Calculated properties

r2SCAN on r2SCAN+rVV10 geometries gives a free-standing (001) film of 6 cation layers cut from polar orthorhombic (Pca21) Hf0.5Zr0.5O2 (polar axis c, Hf and Zr in alternate planes, 1×2 cell, with 2 × (OH⁻ added on the positive face and H⁺ added on the negative face), doped with 2 Sm for Hf and 1 O vacancy per 53 Å² cell, dopants in the outermost cation layer at the polarization's positive face) (remark: the same calculation in r2SCAN+rVV10 missed its lab check; includes a lasting rearrangement of the host; the doped film is only metastable with the dopants in the middle; includes a rearrangement of a face with the dopants in the middle) a segregation energy from the film center, negative if favorable of -0.450 eV per Sm.